Simulation summary

formula  space group  case  functional  remark  energy of substitution [eV]
ordered InP0.4As0.6  F222  Sn-on-As substitution (site 2 of 2), 1-in-9 replacement  MACE-MPA-0 (machine-learned potential)  -  0.86
skippenite (Bi2Se2Te)  R-3m  Al-on-Bi substitution, 1-in-14 replacement  hybrid DFT (HSE06)  doubtful: it includes the strain energy of another functional's geometry  -0.78
Al5InSrBa4  P-6m2  K-on-Ba substitution (14-fold site), 1-in-12 replacement  PET-OMAD-S (machine-learned potential)  -  1.07
Sc2CuSi3  Fmmm  Pt substituting for Cu, 1 in 6  PET-OMAD-S (machine-learned potential)  -  -1.30
Pt3SnSe8  P-3m1  In-on-Pt substitution (site 1 of 2), 1-in-9 replacement  r2SCAN+D3(BJ)  -  -0.18
PtSnZr2S8  P-3m1  vanadium-on-Pt substitution, 1-in-4 replacement  rev-vdW-DF2  -  -0.46
Al2GaSc2N5  R3m  Hg-on-Al substitution (site 2 of 2), 1-in-8 replacement  hybrid DFT (HSE06)  doubtful: it includes the strain energy of another functional's geometry  8.46
Zn2GeSiN4  I-4  In-on-Ge substitution, 1-in-4 replacement  DFT (r2SCAN)  -  2.96
Sc4SbTe3  Cmmm  Sn-on-Sb substitution, 1-in-4 replacement  DFT (r2SCAN)  -  0.66
La4Ni3O8  I4/mmm  Fe substituting for Ni (site 1 of 2), 1 in 6  DFT (r2SCAN)  doubtful: the cells may be in different spin or electronic states, so their differences needn't come from the stated change  -1.38
SnGe3  R-3m  Si substituting for Sn, 1 in 8  hybrid DFT (HSE06)  doubtful: it includes the strain energy of another functional's geometry  0.04
ScV4Al8  I4/mmm  Ga substituting for Al (10-fold site), 1 in 16  TM  doubtful: it includes the strain energy of another functional's geometry  -0.20